Computed values

formula & space group & system & theory & remark & result \\
\hline
Pb$_3$SnTe$_4$ & Cmmm & $\mathrm{V_{Te}}$[0] (next to 5 Pb and 1 Sn), supercell size: 32 atoms, reference: pure elements & PET-OMAD-S (machine-learned potential) & - & formation energy E$_f$ 1.90 eV \\
La$_2$Rh$_3$Au & R-3m & $\mathrm{Rh_{La}}$[0], supercell size: 24 atoms, reference: pure elements & r²SCAN+SOC & - & formation energy E$_f$ 2.09 eV \\
FeCo$_2$Si$_2$ & Pmma & - & GGA-PBEsol & - & E$_{form}$ -0.45 eV atom⁻¹ \\
FrTe & Pbam & $\mathrm{Se_{Te}}$, substituted fraction x = 1/16 & HSE06 & - & energy of substitution -0.07 eV \\
ordered Ba$_{0.5}$Sr$_{0.5}$PtGa(11-20) & P-3m1 & 6.5 Å thick & r²SCAN+SOC & doubtful: it includes the strain energy of another functional's geometry & surface energy σ 0.89 J/m^2 \\
FeB-type TiSi & Pnma & (110) surface, 9.5 Å film & GGA-PBEsol & - & E$_{vac}$ − E$_F$ 4.11 eV \\
Sr$_2$GeSe$_4$ & Ama2 & $\mathrm{Cl_{Se}}$ (3-fold site), substituted fraction x = 1/16 & r²SCAN & - & net spin magnetisation per cell 1 Bohr magnetons; maximum spin magnetic moment on a single atom 0.244 Bohr magnetons \\
ordered HfTe$_{0.75}$Se$_{0.25}$ & C2 & - & N12-SX & - & theoretical band gap E$_g$ 0.00 eV \\
PtSi$_2$(001) & Pnnm & 12.5 Å thick & PET-MAD-S 1.6 (machine-learned potential) & - & surface energy σ 1.37 J/m^2 \\
ScPdCu(100) & Cmcm & 4.2 Å thick & HSE06 & doubtful: it includes the strain energy of another functional's geometry & surface energy σ 1.41 J/m^2 \\
ilmenite-type ZnSiO3 & R-3 & Sb substituting for Si, 1 in 8 & SevenNet-l3i5+D3(BJ) (machine-learned potential) & - & energy of substitution 5.19 eV \\
Li$_3$SrNb$_4$O$_{12}$ & Im-3 & $\mathrm{S_{O}}$, substituted fraction x = 1/24 & HSE06 & - & density of states within about 0.4 eV of the Fermi energy 0.133 states/eV per atom \\
perovskite BaSnO$_3$ & - & $\mathrm{Ru_{Sn}}$, substituted fraction x = 1/8 & LDA & - & net spin magnetisation per cell 2.074 Bohr magnetons; maximum spin magnetic moment on a single atom 1.338 Bohr magnetons \\
HfZn$_8$ & I4/mmm & - & vdW-DF-C09 & - & density of states within about 0.2 eV of the Fermi energy 0.331 states/eV per atom \\
CrPd$_4$(001) & I4/m & 5.8 Å thick & MS1 & not the ground state; doubtful: it includes the strain energy of another functional's geometry & surface energy σ 1.74 J/m^2 \\
ordered Zr$_{0.75}$Ti$_{0.25}$Se$_{0.25}$Te$_{1.75}$ & P3m1 & $\mathrm{Bi_{Te}}$ (site 6 of 7), substituted fraction x = 1/21 & GGA-PBEsol & doubtful: it includes the strain energy of another functional's geometry & energy of substitution 1.42 eV \\
Ag$_7$AuCuSn$_2$ & Cm & - & HSE06 & - & E$_{form}$ -0.01 eV atom⁻¹ \\
Au$_2$SnSb$_2$(11-20) & R-3m & 8.2 Å thick & r²SCAN & - & E$_{vac}$ − E$_F$ 4.47 eV \\
CrCo$_3$ & P6$_3$/mmc & $\mathrm{V_{Co}}$[0], 24-atom host supercell, Co-rich regime & MACE-MPA-0 (machine-learned potential) & - & formation energy E$_f$ 2.06 eV \\
Ti4Fe & I4/m & - & LDA & - & density of states within about 0.2 eV of the Fermi energy 1.345 states/eV per atom \\
InAuZrTe$_3$ & Cmcm & - & r²SCAN & - & density of states within about 0.4 eV of the Fermi energy 0.189 states/eV per atom \\
ScAuZnIn(110) & F-43m & 7.0 Å thick & GGA-PBEsol & - & E$_{vac}$ − E$_F$ 4.25 eV \\
Ga$_2$SnI$_6$ & R3 & freestanding sheet, layer number N = 1 & MS0 & doubtful: it includes the strain energy of another functional's geometry & E$_{form}$ -0.59 eV atom⁻¹ \\
CaZr$_2$Pd$_9$ & P4/mmm & - & r²SCAN & - & a-axis length 4.023 Å; lattice parameter c 12.12 Å \\
Sr$_2$Au$_4$ZnAl$_3$ & P-4m2 & - & GGA-PBEsol & - & E$_{form}$ -0.61 eV atom⁻¹ \\
Ba$_3$Sb$_2$P & P-62m & $\mathrm{V_{P}}$[0], 36-atom simulation cell & HSE06 & - & theoretical largest eigenvalue gap in the neighborhood of the Fermi level 0.454 eV; maximum spin magnetic moment on a single atom 0.015 Bohr magnetons \\
CaCo$_2$Si$_2$(100) & I4/mmm & 5.8 Å thick & r²SCAN & - & density of states within about 0.2 eV of the Fermi energy 0.756 states/eV per atom \\
ordered PbS$_{0.75}$Se$_{0.25}$ & P2/m & $\mathrm{Se_{S}}$[0] (site 2 of 3), supercell size: 32 atoms, reference: pure elements & rVV10 & - & formation energy E$_f$ 0.24 eV \\
Pb$_2$HgO$_2$Cl$_2$ & C2/m & freestanding sheet, layer number N = 1 & LDA & - & IP 6.15 eV \\
Cs2AgCl7 & I4/mmm & - & r²SCAN & - & E$_{form}$ -1.18 eV atom⁻¹ \\
ordered MoAs$_{0.5}$P$_{0.5}$ & P-6m2 & $\mathrm{Mo_{As}}$[0], 36-atom simulation cell & GGA-PBEsol & - & density of states within about 0.4 eV of the Fermi energy 0.463 states/eV per atom \\
Ag$_3$SeF$_2$ & Immm & - & r²SCAN & - & density of states within about 0.2 eV of the Fermi energy 0.251 states/eV per atom \\